DFT results

With r2SCAN+SOC, we obtain for Hf7TiN4 (Imm2) (remark: doubtful: the cell and its end members may not have kept one structure) an energy of mixing ΔE<sub>mix</sub> (reference states: Ti<sub>2</sub>N and Hf<sub>2</sub>N, both in space group P42/mnm) of 17.27 meV/atom.